DFT results

r²SCAN+rVV10 shifted to the HSE06 gap gives Ca3PI3 (space group I4_132, no. 214) a long-wavelength refractive index of 2.17, an ion-clamped dielectric constant of 4.72, an index of refraction at 589 nm of 2.30, an Abbe's number of 11, a lowest photon energy with direct absorption coefficient α_dir ≥ 1 μm⁻¹ of 3.10 eV and a calculated absorption edge offset above Eg of 0.20 eV.
DFT-r2SCAN predicts that Y3Rh9Sn3As2 (yttrium rhodium tin arsenide) (space group P-62m, no. 189) has an E_form of -0.82 eV atom⁻¹.
r²SCAN+rVV10 predicts that C21H24O8S2 (space group P1) has a number of 3p electrons per sulfur atom in filled states of 1.6 and an occupied S 3p band center relative to the valence band maximum of -6.67 eV.
r²SCAN+U+rVV10 gives Tl2CuMnBr5 (thallium copper manganese bromide) (space group Cmc2_1, no. 36) an average QTAIM charge of Tl of 0.68 e, an average QTAIM charge of Cu of 0.51 e, an average QTAIM charge of Mn of 1.36 e and an average QTAIM charge of Br of -0.65 e.
DFT-HSE06 predicts that Sr2CaPbSe4 (strontium calcium lead selenide) (space group P2/m, no. 10) has a calculated band-gap energy of 2.88 eV.
DFT-r2SCAN gives the Ba-Ag-Ga-Al compound Ba2AgGa4Al3 (space group P-4m2, no. 115) an elastic constant C11 of 90.5 GPa, an elastic constant C12 of 29.0 GPa, an elastic constant C13 of 41.9 GPa, an elastic constant C33 of 90.6 GPa, an elastic constant C44 of 37.7 GPa and an elastic constant C66 of 31.9 GPa.
DFT-r2SCAN gives Rh2SbTe (space group P-6m2) a D(EF) with spin-orbit interaction of 0.51 per eV per atom.
DFT-r2SCAN gives the Ti-Co-Rh-Ga compound TiCoRhGa (space group F-43m, no. 216) an average QTAIM charge of Ti of 1.45 e, an average QTAIM charge of Co of -0.36 e, an average QTAIM charge of Rh of -1.27 e and an average QTAIM charge of Ga of 0.18 e.
r²SCAN + spin-orbit coupling gives AcSeI (space group P4/nmm, no. 129) a magnitude of the valence-band spin splitting of 0.00 meV, a spin-splitting parameter α of the valence band of 0.00 eV Å, a spin-splitting energy ΔE (CB) of 0.00 meV and a conduction-band spin-splitting coefficient α of 0.00 eV Å.
DFT-r2SCAN gives Ti10AuSb5 (titanium gold antimonide) (space group I422, no. 97) an absorption cross section per particle volume (C_abs/V) for a small sphere immersed in water, 400 to 700 nm of 16 μm²/μm³ and an absorption cross section per particle volume (C_abs/V) for a small sphere immersed in water, 700 to 1350 nm of 5.9 μm²/μm³.
DFT-r2SCAN gives Mg3Pt12Ge (magnesium platinum germanide) (space group P4/mmm, no. 123) a width of the hyperbolic region of 0.00 eV and a mean interband ε″ (800–2500 nm) of 38.
DFT-r2SCAN gives the Ni-Pt compound Ni4Pt (space group I4/m, no. 87) a magnetization of 0.70 T and a spin polarization at the Fermi level of -74 %.
DFT-r2SCAN gives Ti3O3N2 (space group Cm) an electron effective mass me* along the b direction of 0.56 m_0, an effective mass mn* for electrons 18° away from [10−1] of 5.9 m_0 and an effective mass mn* for electrons 18° away from [101] of 6.7 m_0.
DFT-r2SCAN gives the Ti-Mn-Pt compound Ti3Mn2Pt (space group P4/mmm, no. 123) a color coordinate L* of 81, an a* (CIELAB colour) of 0.00, a yellowness (b*) of -1 and a CIELAB chroma of 1.
r²SCAN+rVV10 predicts that La6SiP2S3 (space group C2/m, no. 12) has an elastic constant C11 of 170 GPa, an elastic constant C12 of 28.8 GPa, an elastic constant C13 of 31.8 GPa, an elastic constant C22 of 136 GPa, an elastic constant C23 of 70.4 GPa and an elastic constant C33 of 129 GPa.
DFT-r2SCAN predicts that Aurivillius-phase SrBi2Ta2O9 (space group Cmc21) has a shear modulus μ of 68.9 GPa, an E-modulus of 163 GPa, a transverse contraction ratio of 0.19, a crystallographic density Dx of 8.66 g/cm³, a modulus of hydrostatic compression of 82.6 GPa and a Ranganathan–Ostoja-Starzewski anisotropy index of 0.32. In experiments on it, the density is 8.785 g/cm³ (orthorhombic layered perovskite, theoretical density from lattice constants).